Simulation summary

compound; system; method; remark; result
H-covered Si0.5Ge0.5(001)-2×1, coherently strained to Si (−2.0% in-plane strain); "reaction Ge2H6(g) + H* → GeH3* + GeH4(g) (exchange with a surface group; the molecule's Ge atom gives one of its own H atoms to the leaving group, and takes the surface's) at a surface Si atom, 2.36 nm² surface cell"; transition-state theory on ωB97M-V//r2SCAN+rVV10; "not checked against measurements; a lower path may exist; one random arrangement of the alloy"; "lg(r/s⁻¹) per free surface site, gas → TS, 1 Torr, 400 °C -8.4; lg(r/s⁻¹) per free surface site, gas → TS, 1 Torr, 600 °C -5.8; lg(r/s⁻¹) per free surface site, gas → TS, 1 Torr, 800 °C -4.1; lg(r/s⁻¹) per free surface site, gas → TS, 1 Torr, 1000 °C -2.9; log₁₀ of the first-order rate constant for reaction from the adsorbed state, in s⁻¹, at 400 °C -0.8; log₁₀ of the first-order rate constant for reaction from the adsorbed state, in s⁻¹, at 600 °C 2.4"
α-cristobalite SiO2(101) surface with a single-silanol density of 4.9 nm⁻²; "reaction O-Mo(NtBu)2(NMe2)* + H2O → O-Mo(NtBu)2(OH)* + HNMe2 (co-reactant's ligand exchange; following O-H* + Mo(NtBu)2(NMe2)2 → O-Mo(NtBu)2(NMe2)* + HNMe2; the grafted Mo is bonded to one O of the surface), 1.63 nm² surface cell"; transition-state theory on rev-vdW-DF2//r2SCAN+rVV10; "r2SCAN+rVV10 missed its lab check on barriers; the products lie above the transition state"; "lg(r/s⁻¹) per free surface site, gas → TS, 1 Torr, 100 °C 3.6; lg(r/s⁻¹) per free surface site, gas → TS, 1 Torr, 200 °C 3.0; lg(r/s⁻¹) per free surface site, gas → TS, 1 Torr, 300 °C 2.7; lg(r/s⁻¹) per free surface site, gas → TS, 1 Torr, 400 °C 2.5; log₁₀ of the first-order rate constant for reaction from the adsorbed state, in s⁻¹, at 100 °C 6.0; log₁₀ of the first-order rate constant for reaction from the adsorbed state, in s⁻¹, at 200 °C 7.2"
Si(100)-(2×1):H with one H on each dimer atom; "etch step (*Si)2SiF2 + HF(g) → (*Si)SiF3 + *SiH (HF breaking the Si-Si back bond; once the site has reacted with 1 HF), 1.18 nm² surface cell"; transition-state theory on ωB97M-V//r2SCAN+rVV10 with a CCSD(T) cluster correction; r2SCAN+rVV10 missed its lab check on barriers; "log10 of the pseudo-first-order rate constant in s⁻¹ per free site, from the gas at 1 Torr and 25 °C -22.7; log10 of the pseudo-first-order rate constant in s⁻¹ per free site, from the gas at 1 Torr and 250 °C -11.7; log10 of the pseudo-first-order rate constant in s⁻¹ per free site, from the gas at 1 Torr and 600 °C -5.8; log10 of the first-order rate constant in s⁻¹ for reaction of the adsorbed reactant at 25 °C -17.2; log10 of the first-order rate constant in s⁻¹ for reaction of the adsorbed reactant at 250 °C -4.7"